Computed values

compound  functional  remark  log10 k_des(200 °C) in s⁻¹  log10 k_des(300 °C) in s⁻¹  log10 k_des(400 °C) in s⁻¹
cyclic CH2CH2CH2CHCH adsorbed on the Ir(100) surface  detailed balance with unit sticking on RPBE//rev-vdW-DF2  the same calculation in rev-vdW-DF2 missed its lab check on binding energies  12.2  13.2  13.8
SiBr3I on Si-terminated HfSi(210) (b < c < a setting)  detailed balance with unit sticking on RPBE//rev-vdW-DF2  the same calculation in rev-vdW-DF2 missed its lab check on binding energies; an adsorbate has partly split; a pose with a barely broken bond is lower; some starts fell apart, so it may be short-lived  4.2  6.2  7.6
NiCp2 adsorbed on Al-terminated Ni2Al3(10-11)  detailed balance with unit sticking on optB88-vdW//rev-vdW-DF2  the same calculation in rev-vdW-DF2 missed its lab check on binding energies  -2.1  1.4  3.9
HCOOH* on Rh(100)  detailed balance with unit sticking on r2SCAN+rVV10//rev-vdW-DF2  the same calculation in rev-vdW-DF2 missed its lab check on binding energies  6.1  7.8  9.0
CuCl adsorbed on η2-CuAl(001) terminated by Al and Cu (axes b < c < a)  detailed balance with unit sticking on rev-vdW-DF2  this method missed its lab check on binding energies  -20.8  -14.4  -9.9